Calculated properties

At the r²SCAN on r²SCAN+rVV10 geometries level, a slab model of the orthorhombic Pca21 ZrO2 (010) surface (free-standing, 6 cation layers) (polar axis c, 2×1 cell, bare, doped with 1 Si for Zr per 54 Å² cell, dopants in the outermost cation layer) (remark: the same calculation in r2SCAN+rVV10 missed its lab check) shows an energy change on moving Si from the middle of the film to this site (negative if favorable) of -0.972 eV per Si.